| formula | symmetry | system | functional | result |
|---|---|---|---|---|
| OsTa3W | #107 | spin-orbit: if heavy | the Boltzmann equation for a metal (r²SCAN, scaled by Ziman's formula, with PBEsol's spin-orbit correction) | electrical resistivity due to phonon scattering at 77 K in the Ziman approximation, using r2SCAN with any correction for spin-orbit interaction 1.09 μΩ·cm |
| N3NbO2ScTa | #36 | gap: HSE06, wavelength: 238, period: 100, width: 30, height: 150 | Meep, on r²SCAN with the gap of HSE06 | extinction ratio of the wire-grid polariser at a wavelength of 238 nm 42.6 dB; WGP transmission T (λ = 238 nm) 40 % |
| NbO4Ti | #18 | - | r²SCAN | formation energy -3.0 eV per atom |
| Cl6SnTi | #148 | - | HSE06 | calculated band gap 1.9 eV |